Simulation summary

Q: What does r²SCAN give for PtAg4 (R-3m, No. 166)?
A: The intraband plasma frequency is 7.51 eV, the Fermi-surface rms average of vF is 10.8 ×10⁵ m/s, the ρ0λ product is 9.62 ×10⁻¹⁶ Ω m², the minimum unscreened plasma frequency is 6.16 eV, the maximum plasma energy ħω_p is 8.10 eV and the ρ × λ (best axis) is 8.15 ×10⁻¹⁶ Ω m².

Task: estimate the r²SCAN result for Pd5BiTe (P4/mmm, No. 123).
Answer: intraband plasma frequency 4.79 eV, Fermi-surface rms average of vF 5.01 ×10⁵ m/s, ρ0λ product 11.7 ×10⁻¹⁶ Ω m², minimum unscreened plasma frequency 4.22 eV, maximum plasma energy ħω_p 5.06 eV and ρ × λ (best axis) 10.3 ×10⁻¹⁶ Ω m²

Q: What does r²SCAN give for ScZr5P6 (C2/m)?
A: The intraband plasma frequency is 5.06 eV, the Fermi-surface rms average of vF is 6.63 ×10⁵ m/s, the ρ0λ product is 13.6 ×10⁻¹⁶ Ω m², the minimum unscreened plasma frequency is 4.53 eV, the maximum plasma energy ħω_p is 5.33 eV and the ρ × λ (best axis) is 12.2 ×10⁻¹⁶ Ω m².

Q: What does r²SCAN give for Nd2Zn5Pb (Cmcm, No. 63)?
A: The intraband plasma frequency is 2.97 eV, the Fermi-surface rms average of vF is 4.28 ×10⁵ m/s, the ρ0λ product is 26.5 ×10⁻¹⁶ Ω m², the minimum unscreened plasma frequency is 1.79 eV, the maximum plasma energy ħω_p is 4.06 eV and the ρ × λ (best axis) is 14.5 ×10⁻¹⁶ Ω m².

Q: What does r²SCAN give for WMnRu2 (Fm-3m, No. 225)?
A: The intraband plasma frequency is 3.69 eV, the Fermi-surface rms average of vF is 5.73 ×10⁵ m/s, the ρ0λ product is 22.0 ×10⁻¹⁶ Ω m² and the current spin polarization is -19 %.

Task: estimate the r²SCAN result for Sr2Ni15Cu2 (R-3m, No. 166).
Answer: intraband plasma frequency 3.24 eV, Fermi-surface rms average of vF 2.31 ×10⁵ m/s, ρ0λ product 15.4 ×10⁻¹⁶ Ω m², minimum unscreened plasma frequency 3.17 eV, maximum plasma energy ħω_p 3.28 eV and ρ × λ (best axis) 15.3 ×10⁻¹⁶ Ω m²

Q: What does r²SCAN give for La2Zn4AlSi3 (P-4m2, No. 115)?
A: The intraband plasma frequency is 4.05 eV, the Fermi-surface rms average of vF is 6.64 ×10⁵ m/s, the ρ0λ product is 21.4 ×10⁻¹⁶ Ω m², the minimum unscreened plasma frequency is 3.13 eV, the maximum plasma energy ħω_p is 4.43 eV and the ρ × λ (best axis) is 18.8 ×10⁻¹⁶ Ω m².

Task: estimate the r²SCAN result for ScMgRu4Ga2 (P4/mmm, No. 123).
Answer: intraband plasma frequency 5.17 eV, Fermi-surface rms average of vF 3.90 ×10⁵ m/s, ρ0λ product 7.95 ×10⁻¹⁶ Ω m², minimum unscreened plasma frequency 5.07 eV, maximum plasma energy ħω_p 5.21 eV and ρ × λ (best axis) 7.94 ×10⁻¹⁶ Ω m²

Task: estimate the r²SCAN result for Zr2Ta2Ru (I4/mmm, No. 139).
Answer: intraband plasma frequency 4.83 eV, Fermi-surface rms average of vF 4.11 ×10⁵ m/s, ρ0λ product 9.27 ×10⁻¹⁶ Ω m², minimum unscreened plasma frequency 2.71 eV, maximum plasma energy ħω_p 5.59 eV and ρ × λ (best axis) 6.99 ×10⁻¹⁶ Ω m²

Task: estimate the r²SCAN result for ScPdPtAg (Pmmm).
Answer: intraband plasma frequency 3.09 eV, Fermi-surface rms average of vF 6.30 ×10⁵ m/s, ρ0λ product 36.8 ×10⁻¹⁶ Ω m², minimum unscreened plasma frequency 2.78 eV, maximum plasma energy ħω_p 3.26 eV and ρ × λ (best axis) 31.6 ×10⁻¹⁶ Ω m²

Task: estimate the r²SCAN result for Ce5NiPb3 (P63/mcm, No. 193).
Answer: intraband plasma frequency 1.30 eV, Fermi-surface rms average of vF 1.61 ×10⁵ m/s, ρ0λ product 54.4 ×10⁻¹⁶ Ω m², minimum unscreened plasma frequency 1.04 eV, maximum plasma energy ħω_p 1.71 eV and ρ × λ (best axis) 32.4 ×10⁻¹⁶ Ω m²

Q: What does r²SCAN give for Ba5RhAu2 (Pbam, No. 55)?
A: The intraband plasma frequency is 2.23 eV, the Fermi-surface rms average of vF is 3.09 ×10⁵ m/s, the ρ0λ product is 32.5 ×10⁻¹⁶ Ω m², the minimum unscreened plasma frequency is 1.89 eV, the maximum plasma energy ħω_p is 2.43 eV and the ρ × λ (best axis) is 28.4 ×10⁻¹⁶ Ω m².

Task: estimate the r²SCAN result for MgPd2CuH (P4/mmm).
Answer: intraband plasma frequency 3.80 eV, Fermi-surface rms average of vF 6.77 ×10⁵ m/s, ρ0λ product 26.2 ×10⁻¹⁶ Ω m², minimum unscreened plasma frequency 3.62 eV, maximum plasma energy ħω_p 4.14 eV and ρ × λ (best axis) 21.7 ×10⁻¹⁶ Ω m²

Task: estimate the r2SCAN+rVV10 result for Ba3LaS4 (P2/c, No. 13).
Answer: intraband plasma frequency 2.93 eV, Fermi-surface rms average of vF 5.91 ×10⁵ m/s, ρ0λ product 34.8 ×10⁻¹⁶ Ω m², minimum unscreened plasma frequency 2.82 eV, maximum plasma energy ħω_p 3.12 eV and ρ × λ (best axis) 31.0 ×10⁻¹⁶ Ω m²

Task: estimate the r²SCAN result for LaNi4Al8 (I4/mmm).
Answer: intraband plasma frequency 3.87 eV, Fermi-surface rms average of vF 4.72 ×10⁵ m/s, ρ0λ product 17.6 ×10⁻¹⁶ Ω m², minimum unscreened plasma frequency 3.62 eV, maximum plasma energy ħω_p 3.99 eV and ρ × λ (best axis) 16.9 ×10⁻¹⁶ Ω m²

Task: estimate the r²SCAN result for Ti2Mo4In3C3 (C2/c, No. 15).
Answer: intraband plasma frequency 2.49 eV, Fermi-surface rms average of vF 2.70 ×10⁵ m/s, ρ0λ product 22.4 ×10⁻¹⁶ Ω m², minimum unscreened plasma frequency 2.00 eV, maximum plasma energy ħω_p 2.84 eV and ρ × λ (best axis) 18.1 ×10⁻¹⁶ Ω m²

Q: What does r²SCAN give for Ca3Pd8Pt (R-3m, No. 166)?
A: The intraband plasma frequency is 3.10 eV, the Fermi-surface rms average of vF is 3.05 ×10⁵ m/s, the ρ0λ product is 17.9 ×10⁻¹⁶ Ω m², the minimum unscreened plasma frequency is 2.44 eV, the maximum plasma energy ħω_p is 3.38 eV and the ρ × λ (best axis) is 14.8 ×10⁻¹⁶ Ω m².

Task: estimate the r²SCAN result for PdTi3Te6 (R-3, No. 148).
Answer: intraband plasma frequency 2.39 eV, Fermi-surface rms average of vF 3.41 ×10⁵ m/s, ρ0λ product 31.4 ×10⁻¹⁶ Ω m², minimum unscreened plasma frequency 2.26 eV, maximum plasma energy ħω_p 2.45 eV and ρ × λ (best axis) 30.5 ×10⁻¹⁶ Ω m²

Q: What does r²SCAN give for Sc (R-3m, No. 166)?
A: The intraband plasma frequency is 2.23 eV, the Fermi-surface rms average of vF is 2.49 ×10⁵ m/s, the ρ0λ product is 25.5 ×10⁻¹⁶ Ω m², the minimum unscreened plasma frequency is 1.21 eV, the maximum plasma energy ħω_p is 2.60 eV and the ρ × λ (best axis) is 18.9 ×10⁻¹⁶ Ω m².

Q: What does r²SCAN give for Ba4AuZn3 (Pmm2, No. 25)?
A: The intraband plasma frequency is 2.71 eV, the Fermi-surface rms average of vF is 3.30 ×10⁵ m/s, the ρ0λ product is 24.2 ×10⁻¹⁶ Ω m², the minimum unscreened plasma frequency is 1.81 eV, the maximum plasma energy ħω_p is 3.29 eV and the ρ × λ (best axis) is 18.8 ×10⁻¹⁶ Ω m².

Task: estimate the r²SCAN result for Hf2MoZn (P4/mmm).
Answer: intraband plasma frequency 4.77 eV, Fermi-surface rms average of vF 4.31 ×10⁵ m/s, ρ0λ product 9.86 ×10⁻¹⁶ Ω m², minimum unscreened plasma frequency 4.10 eV, maximum plasma energy ħω_p 5.88 eV and ρ × λ (best axis) 6.31 ×10⁻¹⁶ Ω m²

Task: estimate the r²SCAN result for CrPt6Al (P4/mmm, No. 123).
Answer: intraband plasma frequency 4.60 eV, Fermi-surface rms average of vF 3.29 ×10⁵ m/s, ρ0λ product 8.93 ×10⁻¹⁶ Ω m², minimum unscreened plasma frequency 4.34 eV, maximum plasma energy ħω_p 4.72 eV and ρ × λ (best axis) 8.47 ×10⁻¹⁶ Ω m²

Q: What does r²SCAN give for ZrTi2AuN (P4/mmm, No. 123)?
A: The intraband plasma frequency is 2.83 eV, the Fermi-surface rms average of vF is 3.24 ×10⁵ m/s, the ρ0λ product is 22.5 ×10⁻¹⁶ Ω m², the minimum unscreened plasma frequency is 2.35 eV, the maximum plasma energy ħω_p is 3.04 eV and the ρ × λ (best axis) is 19.2 ×10⁻¹⁶ Ω m².

Task: estimate the r²SCAN result for β-LiPb (Pm-3m).
Answer: intraband plasma frequency 9.80 eV, Fermi-surface rms average of vF 15.9 ×10⁵ m/s and ρ0λ product 8.28 ×10⁻¹⁶ Ω m²

Task: estimate the r²SCAN result for Ag4AuGa (Amm2, No. 38).
Answer: intraband plasma frequency 6.59 eV, Fermi-surface rms average of vF 10.7 ×10⁵ m/s, ρ0λ product 12.7 ×10⁻¹⁶ Ω m², minimum unscreened plasma frequency 5.76 eV, maximum plasma energy ħω_p 7.22 eV and ρ × λ (best axis) 11.3 ×10⁻¹⁶ Ω m²

Task: estimate the r²SCAN result for NiIrGe2 (P21/m).
Answer: intraband plasma frequency 3.74 eV, Fermi-surface rms average of vF 6.16 ×10⁵ m/s, ρ0λ product 23.2 ×10⁻¹⁶ Ω m², minimum unscreened plasma frequency 2.64 eV, maximum plasma energy ħω_p 4.94 eV and ρ × λ (best axis) 13.7 ×10⁻¹⁶ Ω m²

Task: estimate the r²SCAN result for Mg2InGa2 (P4/mbm).
Answer: intraband plasma frequency 7.77 eV, Fermi-surface rms average of vF 11.5 ×10⁵ m/s, ρ0λ product 9.76 ×10⁻¹⁶ Ω m², minimum unscreened plasma frequency 7.08 eV, maximum plasma energy ħω_p 8.99 eV and ρ × λ (best axis) 7.92 ×10⁻¹⁶ Ω m²

Q: What does r²SCAN give for Y2Ru2Zn2C (C2/m, No. 12)?
A: The intraband plasma frequency is 3.63 eV, the Fermi-surface rms average of vF is 4.18 ×10⁵ m/s, the ρ0λ product is 16.1 ×10⁻¹⁶ Ω m², the minimum unscreened plasma frequency is 2.75 eV, the maximum plasma energy ħω_p is 4.51 eV and the ρ × λ (best axis) is 10.6 ×10⁻¹⁶ Ω m².

Q: What does r²SCAN give for La11Ni4In9 (Cmmm, No. 65)?
A: The intraband plasma frequency is 2.16 eV, the Fermi-surface rms average of vF is 2.82 ×10⁵ m/s, the ρ0λ product is 33.0 ×10⁻¹⁶ Ω m², the minimum unscreened plasma frequency is 1.26 eV, the maximum plasma energy ħω_p is 3.08 eV and the ρ × λ (best axis) is 16.9 ×10⁻¹⁶ Ω m².

Task: estimate the r²SCAN result for Hf2VFe3 (R-3m).
Answer: intraband plasma frequency 3.95 eV, Fermi-surface rms average of vF 3.62 ×10⁵ m/s, ρ0λ product 11.9 ×10⁻¹⁶ Ω m², minimum unscreened plasma frequency 3.93 eV, maximum plasma energy ħω_p 4.00 eV and ρ × λ (best axis) 11.7 ×10⁻¹⁶ Ω m²

Q: What does r²SCAN give for Sc2Zn5Al (Amm2, No. 38)?
A: The intraband plasma frequency is 4.55 eV, the Fermi-surface rms average of vF is 5.45 ×10⁵ m/s, the ρ0λ product is 14.4 ×10⁻¹⁶ Ω m², the minimum unscreened plasma frequency is 3.80 eV, the maximum plasma energy ħω_p is 4.93 eV and the ρ × λ (best axis) is 12.3 ×10⁻¹⁶ Ω m².

Task: estimate the r²SCAN result for La5Ni6Ga11 (Cmmm).
Answer: intraband plasma frequency 2.27 eV, Fermi-surface rms average of vF 3.16 ×10⁵ m/s, ρ0λ product 33.8 ×10⁻¹⁶ Ω m², minimum unscreened plasma frequency 1.33 eV, maximum plasma energy ħω_p 3.19 eV and ρ × λ (best axis) 19.8 ×10⁻¹⁶ Ω m²